First-principles data

We ran PBE0-D3(BJ)//ωB97X-D3(BJ) on the gas-phase dissociative ionization e⁻ + EtOH → C2H5⁺ + OH + 2 e⁻ (parent molecule: ethanol) and found that its thermochemical onset at 0 K is 12.00 eV.

When the gas-phase dissociative electron attachment e⁻ + C2H5Cl → CH2ClCH2 + H⁻ (parent molecule: chloroethane) is calculated with ωB97M-V//ωB97X-D3(BJ) (remark: not checked against measurements), the thermochemical onset at 0 K is 3.53 eV.

We ran CCSD(T)//ωB97X-D3(BJ) on the gas-phase dissociative ionization e⁻ + c-C2H4O → C2H3O (SMILES [CH]1CO1) + H⁺ + 2 e⁻ (parent molecule: ethylene oxide) and found that its thermochemical onset at 0 K is 18.02 eV.

When dissociative electron ionisation of an isolated InBr2I molecule giving neutral InBrI, Br⁺ and 2 outgoing electrons is calculated with r2SCAN-D4//ωB97X-D3(BJ) (remark: not checked against measurements), the thermochemical onset at 0 K is 14.91 eV.

We ran PBE0-D3(BJ)//ωB97X-D3(BJ) on the gas-phase dissociative ionization e⁻ + ZrCpMe3 → ZrCpMe2⁺ + CH3 + 2 e⁻ (remark: not checked against measurements) and found that its thermochemical onset at 0 K is 8.84 eV.

When dissociative electron attachment to gas-phase CF3COF producing CF3⁻ and FCO (parent molecule: trifluoroacetyl fluoride) is calculated with ωB97M-V//ωB97X-D3(BJ) (remark: not checked against measurements), the thermochemical onset at 0 K is 2.07 eV.

When the gas-phase dissociative electron attachment e⁻ + SiMe3(dmae) → SiMe3⁻ + dmae (dmae: 2-dimethylaminoethoxo) is calculated with PBE0-D3(BJ)//ωB97X-D3(BJ) (remark: not checked against measurements), the thermochemical onset at 0 K is 3.95 eV.

When the reaction SiH2ClBr(g) + e⁻ → SiH2Cl⁻(g) + Br(g) is calculated with B2GP-PLYP-D3(BJ)//ωB97X-D3(BJ) (remark: not checked against measurements), the thermochemical onset at 0 K is 2.19 eV.

We ran PBE0-D3(BJ)//ωB97X-D3(BJ) on the reaction WO2F(g) + e⁻ → WO2⁻(g) + F(g) (remark: not checked against measurements) and found that its thermochemical onset at 0 K is 4.10 eV.

We ran CCSD(T)//ωB97X-D3(BJ) on the reaction GeBr3I(g) + e⁻ → GeBr3⁻(g) + I(g) (remark: not checked against measurements) and found that its thermochemical onset at 0 K is -1.45 eV.

We ran B2GP-PLYP-D3(BJ)//ωB97X-D3(BJ) on the reaction Ga(GeH3)Cl2(g) + e⁻ → Ga(GeH3)Cl⁻(g) + Cl(g) (remark: not checked against measurements) and found that its thermochemical onset at 0 K is 1.97 eV.

When the reaction WHCl5(g) + e⁻ → WHCl4⁻(g) + Cl(g) is calculated with PBE0-D3(BJ)//ωB97X-D3(BJ) (remark: not checked against measurements), the thermochemical onset at 0 K is -0.75 eV.